Simulation summary

According to r2SCAN+rVV10, a-Si$_{0.42}$B$_{0.58}$ (2.351 g/cm3) (remark: a learned potential made the glass) has a tensile modulus of 179.838 GPa, an average atomic coordination of 5.047, a mean bond length of 2.003 angstrom, an energy of formation of 0.277 eV atom⁻¹ and a hydrostatic pressure of -3.547 GPa.
According to r2SCAN+rVV10, a-C$_{0.85}$H$_{0.15}$ (3.318 g/cm3) (remark: a learned potential made the glass) has a tensile modulus of 881.310 GPa, an average atomic coordination of 3.898, a mean bond length of 1.503 angstrom, an energy of formation of 0.560 eV atom⁻¹ and a hydrostatic pressure of 40.965 GPa.
At the r2SCAN+rVV10 level, a-Si$_{0.63}$H$_{0.27}$C$_{0.1}$ (2.323 g/cm3) (remark: a learned potential made the glass) shows a tensile modulus of 108.823 GPa, an average atomic coordination of 4.026, a mean bond length of 2.260 angstrom, an energy of formation of 0.198 eV atom⁻¹ and a hydrostatic pressure of 5.249 GPa.
According to r2SCAN+rVV10, a-Si$_{0.95}$H$_{0.05}$ (2.243 g/cm3) (remark: a learned potential made the glass) has a tensile modulus of 109.523 GPa, a mean bond length of 2.362 angstrom, an energy of formation of 0.263 eV atom⁻¹ and a hydrostatic pressure of -0.604 GPa.
At the r2SCAN+rVV10 level, a-Si$_{0.37}$B$_{0.35}$H$_{0.28}$ (2.081 g/cm3) (remark: a learned potential made the glass) shows a tensile modulus of 100.504 GPa, an average atomic coordination of 4.983, a mean bond length of 2.022 angstrom, an energy of formation of 0.145 eV atom⁻¹ and a hydrostatic pressure of 2.959 GPa.
At the r2SCAN+rVV10 level, a-Si$_{0.85}$C$_{0.15}$ (2.435 g/cm3) (remark: a learned potential made the glass) shows a tensile modulus of 136.970 GPa, a mean bond length of 2.234 angstrom, an energy of formation of 0.247 eV atom⁻¹ and a hydrostatic pressure of -1.462 GPa.
At the r2SCAN+rVV10 level, a-B$_{0.75}$C$_{0.25}$ (2.487 g/cm3) (remark: a learned potential made the glass) shows a tensile modulus of 392.450 GPa, an average atomic coordination of 5.163, a mean bond length of 1.728 angstrom, an energy of formation of 0.270 eV atom⁻¹ and a hydrostatic pressure of -2.363 GPa.
According to r2SCAN+rVV10, a-C$_{0.78}$H$_{0.22}$ (2.362 g/cm3) (remark: a learned potential made the glass) has a tensile modulus of 307.374 GPa, an average atomic coordination of 3.378, a mean bond length of 1.486 angstrom, an energy of formation of 0.403 eV atom⁻¹ and a hydrostatic pressure of 6.291 GPa.